| compound | space group | system | method | remark | result | expt. |
|---|---|---|---|---|---|---|
| B2 InY | Pm-3m | - | r²SCAN | - | density ρ 6.394 g/cm^3; average nearest-neighbour interatomic distance 3.251 angstrom; a-axis length 3.754 angstrom; ⟨d_NN⟩ (In site, 8-fold coordination) 3.251 angstrom | a = 3.806 Å (CsCl type, 298 K) |
| α-lithium aluminate | - | 6 GPa | r2SCAN+D3(BJ) | - | CBM effective mass 0.55 m_e | - |
| hexagonal sodium antimonide | - | 1 GPa | HSE06@PBE | - | calculated bandgap energy 1.16 eV | Na3Sb (hexagonal, P63/mmc): band gap 1.1 eV (n-type photocathode) |
| Pb2HfNbO6 | Pmm2 | - | GGA-PBE | - | N(E) within ~0.2 eV of E_F 0.360 states/eV per atom | - |
| MnNi3F8 | P2/m | - | PET-OMat-S (machine-learned potential) | without LO-TO splitting | highest Γ-point phonon frequency 513 cm^-1 | - |
| Mo4Se7Te | Cm | - | PET-OMat-S+D3(BJ) (machine-learned potential) | - | volume per atom 20.4 Å3/atom | - |
| SiO2 | P6222 | +1.2% shear strain between [0001] and [11-20] | Tersoff (force field) | - | E(ε) − E(0) -0.195 meV/atom; shear stress -0.251 GPa | - |
| Hf2TaNi2Si3 | Cm | -2.4% biaxial strain in the (001) plane, other dimensions held | GGA-PBEsol | doubtful | E(ε) − E(0) 25.95 meV/atom | - |